Calculated properties

1. decomposition of CH3OH* into CH3O* and H* over Ir(211) with MeCp preadsorbed at 1.6 × 10¹⁴ cm⁻², 1.82 nm² cell: r²SCAN+rVV10//rev-vdW-DF2 (remark: not checked against measurements) reaction energy for separately adsorbed reactants and products -0.86 eV
2. decomposition of surface-bound POF3 to surface-bound PF2O and fluorine adatom on Rh(100): rev-vdW-DF2 (remark: not checked against measurements) reaction energy for separately adsorbed reactants and products -0.73 eV